Computed values

According to HSEsol, ZrPtGe (P-6m2, hexagonal) (remark: doubtful: it includes the strain energy of another functional's geometry) has an energy relative to the F-43m structure of 98.00 meV/atom.